Within r²SCAN, copper substituted on an Mo site at the coincidence interface of tetragonal MoSi2(110) with O-terminated low (α) quartz SiO2(0001) (substituting for Mo on the interface plane, one solute atom per 1.59 nm², matched at 9:7 surface cells, rotated by 19°, SiO2 strained by 4.4% and 4%) (remark: not checked against measurements; an idealized interface, with no sites tried inside the SiO2; the partner has distorted; the solute relaxes over 1 Å off that site) is found to have a segregation energy from a substitutional site in bulk MoSi2 (negative if bound) of -2.37 eV.
Within r²SCAN, Ru replacing Mo at the (211) twin in C11b-structured MoSi2 (solute at the most compressed Mo site of the GB, 1 atom per 0.85 nm²) (remark: not checked against measurements) is found to have a segregation energy from a substitutional site in bulk MoSi2 (negative if bound) of -0.27 eV.
Cl substituting for Si at the coincidence interface of tetragonal MoSi2(110) with N-terminated WC-type TaN(0001) (substituting for Si 1.1 Å from the interface plane, one solute atom per 0.71 nm², matched at 4:9 surface cells, rotated by 0.1°, TaN strained by 2.8% and 2.5%) was studied in r²SCAN (remark: not checked against measurements; an idealized interface, with no sites tried inside the TaN; the solute relaxes over 1 Å off that site), where its segregation energy from a substitutional site in bulk MoSi2 (negative if bound) equals -2.40 eV.
Si substituting for Mo at the coincidence interface of tetragonal MoSi2(110) with Ti-terminated TiN(111) (one antisite atom per 0.71 nm², matched at 4:9 surface cells, rotated by 0.1°, TiN strained by 0.9% and 0.6%) was studied in RPBE (remark: not checked against measurements; an idealized interface, with no sites tried inside the TiN), where its segregation energy from a substitutional site in bulk MoSi2 (negative if bound) (most stable site) equals -3.41 eV.